First-principles data

[the study of a defect (r²SCAN, against HSE06's band edges)] BiNbO4 (Pnna), interstitial Cu: ΔEf of the defect at midgap under optimal growth conditions for its formation = 0.80 eV, interstitial formation energy at mid-gap (elemental reference) = 0.80 eV
[r²SCAN+rVV10] rhombohedral Sn2BiTe (R-3m): total magnetic moment per atom = 0.00 μ_B/atom
[r²SCAN, over all directions] rhombohedral CaPbTe2 (R-3m): average electron effective mass = 0.32 m_e
[HSE06 hybrid DFT] monoclinic InTa3O9 (P21/m): computed smallest valence-to-conduction band separation at the same k-point = 4.58 eV